DFT results

[rev-vdW-DF2] elementary step Al(N(CH3)2)(Cp)* → Al(Cp)* + N(CH3)2* on the Al/Sc termination of Al3Sc(111): Al-N separation at the saddle point for the dissociating bond = 3.00 Å, ν‡ (magnitude of the imaginary frequency, fixed slab) = 92 cm⁻¹, ZPVE correction to the forward barrier height = -0.06 eV
[rev-vdW-DF2] reaction Al(N(CH3)2)2* → Al(N(CH3)2)* + N(CH3)2* on Al-terminated θ-CuAl2(001) precovered with 13.7 O per nm², surface cell area 1.46 nm² (remark: the layer has a lower arrangement that the search missed; the saddle has no imaginary mode on a rigid slab; the surface itself rearranges; the layer rearranges into a lower form than its reference; may include a further rebuilding of the surface): Al-N separation at the saddle point for the dissociating bond = 2.59 Å, net charge on the adsorbate at the saddle point (Bader partitioning) = 0.93 e